Simulation summary

nickel monoaluminide (NiAl) [Pm-3m], Cr diffusion by exchange with a vacancy, Al-site substitutional–vacancy pair, vacancy also on the Al site by optB86b-vdW on r²SCAN geometries (remark: not checked against measurements; in the lowest pair an atom of Ni has filled the Al vacancy and left its own site empty) → E<sub>b</sub>(solute–vacancy), with E<sub>b</sub> > 0 for attraction 0.03 eV
tantalum nitride (TaN) [P-62m], Ti diffusion by exchange with a vacancy, Ta-site substitutional–vacancy pair, vacancy also on the Ta site by DFT (r2SCAN) (remark: not checked against measurements; may not be converged with the cell's size) → E<sub>b</sub>(solute–vacancy), with E<sub>b</sub> > 0 for attraction -0.22 eV